{"compound": "Fe2P", "space_group": "P-62m", "measured": "formation enthalpy -161 kJ/mol (298 K)", "method": "r²SCAN", "E_form [eV per atom]": -0.3}
{"compound": "In₂CrTe₄", "space_group": "I4/m, No. 87", "method": "r²SCAN", "largest local moment [Bohr magnetons]": 3.76, "μ_0M [T]": 0.00, "energy gain of the FM state over the most stable alternative spin configuration [meV per magnetic atom]": -1}
{"compound": "TiCuBe₄", "space_group": "Cmmm, No. 65", "method": "r²SCAN", "calculated density [g/cm³]": 4.06, "energy above the lowest-energy combination of other phases [meV per atom]": 51, "atomization energy per atom [eV per atom]": 4.15, "N(E_F) [per eV per atom]": 0.37}
{"compound": "Na3ScO2(N3)2", "space_group": "R-3m", "method": "HSE", "V/N [Å³ per atom]": 12}